| formula | space group | case | functional | result |
|---|---|---|---|---|
| NiPd2In | F-43m, No. 216 | under 2 GPa | PBEsol | average DOS within approximately ±0.2 eV of the Fermi level 0.519 states/eV per atom; average electron speed at the Fermi level 5.150 10⁵ m/s |
| Cr3TaCN3 | P3m1, No. 156 | - | r2SCAN | average DOS within approximately ±0.2 eV of the Fermi level 0.396 states/eV per atom |
| Mg6As3Bi | R-3m, No. 166 | (0001) biaxial strain, ε∥ = +1.5%, ε⊥ = 0 | PBE | average DOS within approximately ±0.2 eV of the Fermi level 0.210 states/eV per atom |
| Nb2RhGa | Pmmm, No. 47 | - | PBE | average DOS within approximately ±0.2 eV of the Fermi level 0.600 states/eV per atom; average electron speed at the Fermi level 4.876 10⁵ m/s |
| CoPt2Si6 | P-3m1, No. 164 | - | PBEsol | average DOS within approximately ±0.2 eV of the Fermi level 0.179 states/eV per atom |
| IrPtGeSi | P2_1/m, No. 11 | uniaxial [010] strain of -4.5% | PBE | average DOS within approximately ±0.2 eV of the Fermi level 0.206 states/eV per atom |
| AuNi3 | Pm-3m, No. 221 | - | WC | average DOS within approximately ±0.2 eV of the Fermi level 1.671 states/eV per atom; average electron speed at the Fermi level 2.212 10⁵ m/s; spin polarisation near the Fermi level -77.22 %; largest local magnetic moment (spin contribution) 0.557 μ_B |
| AuAlSbCl | R3m | at 1.5 GPa | LAK | average DOS within approximately ±0.2 eV of the Fermi level 0.310 states/eV per atom; average electron speed at the Fermi level 7.043 10⁵ m/s |
| Nb2InC MAX phase | P63/mmc | - | revPBE | average DOS within approximately ±0.2 eV of the Fermi level 0.459 states/eV per atom |
| hexagonal dinickel silicide | - | under 15 GPa | PBE | average DOS within approximately ±0.2 eV of the Fermi level 0.526 states/eV per atom |
| Pd2Ni2GeSi3 | Pm | +1.5% biaxial strain in the (001) plane | rSCAN | average DOS within approximately ±0.2 eV of the Fermi level 0.268 states/eV per atom |
| LiLaGeP2 | Pmmm, No. 47 | in the unit cell of LiLaSnP2 | LDA (VWN) | average DOS within approximately ±0.2 eV of the Fermi level 0.314 states/eV per atom |